Simulation summary

Compound & Symmetry & Functional & Theoretical E$_{g}$ [eV] \\
\hline
rhombohedral Al$_{7}$Sb$_{5}$As$_{2}$ & R3m & HSE06 & 1.17 \\
monoclinic Co$_{3}$Ni$_{3}$Cu & Cm & HSE12s & 0.00 \\
Cs2H2Te & C2/c & DD-r2SCANH & 4.63 \\
monoclinic SnTa$_{2}$Te$_{5}$Se & Cm & OFR2 & 0.00 \\
ZnGa3AsTe4 & P1 & mBJ & 1.41 \\
monoclinic Hf$_{4}$Zn$_{2}$Cd$_{5}$ & P2/m & HSE06 & 0.00 \\
monoclinic W$_{2}$Mo$_{2}$S$_{2}$Te$_{5}$Se & Cm & HSE06+D3 & 1.30 \\
monoclinic Cd$_{4}$SnSiO$_{8}$ & P2/m & GW (G₀W₀@r2SCAN) & 1.95 \\